| compound | symmetry | functional | result |
|---|---|---|---|
| AlTa3S6 | P6_3/mcm | r2SCAN | C11 240 GPa; C12 65.4 GPa; C13 54.4 GPa; C33 163 GPa; C44 63.8 GPa |
| Ti2RuPd | P4/mmm | r2SCAN | nearest-neighbour bond length d(Ti–Ru) 2.65 Å; nearest-neighbour bond length d(Ti–Pd) 2.74 Å |
| Mn2RhS4 | P4_122 | r2SCAN shifted to the HSE06 gap | computed absorption edge offset above Eg 0.12 eV; E_onset (direct absorption, α = 10/μm) 1.28 eV; coefficient of direct absorption for 589 nm light 22 per μm; theoretical maximum power conversion efficiency of a 0.5 μm thick solar cell from direct absorption 28.7 % |
| DyOsB2 | Pnma | r2SCAN | ħω_p (intraband, unscreened) 2.00 eV; smallest principal Drude plasma energy ħω_p 1.74 eV; lowest plasmon frequency 19.97 eV; solar absorptance of an opaque sample 51 %; luminous transmittance T_lum for a 10 nm thin film 24 %; width of the energy range where the principal components of Re ε differ in sign 0.00 eV |
| Rb2AgHg2Cl8 | C2/m | r2SCAN+rVV10 | mean atomic volume 27.1 Å3/atom |
| Ti2Pd2Zn | P4/mbm | r2SCAN | ħω_p 3.43 eV; rms band velocity at the Fermi level 3.77 ×10⁵ m/s; ρ0 × λ 16.5 ×10⁻¹⁶ Ω m²; minimum unscreened plasma frequency 2.60 eV; largest principal plasma frequency 4.66 eV; ρ × λ (best axis) 9.51 ×10⁻¹⁶ Ω m² |
| PuAm2O6 | P-3m1 | r2SCAN | Pu-site μ_spin magnitude (incl. SOC) 3.27 μ_B; Am-site μ_spin magnitude (incl. SOC) 4.74 μ_B; O-site μ_spin magnitude (incl. SOC) 0.11 μ_B; net spin moment with SOC 13.53 μB per formula unit |
| Ca2Pd6Ge | R-3m | r2SCAN | Pd 4d orbital occupancy per atom 9.5; barycentre of the filled part of the Pd 4d band referenced to the Fermi energy -2.74 eV; Ge 4s orbital occupancy per atom 1.4; barycentre of the filled part of the Ge 4s band referenced to the Fermi energy -9.44 eV; Ge 4p orbital occupancy per atom 2.9; barycentre of the filled part of the Ge 4p band referenced to the Fermi energy -3.74 eV |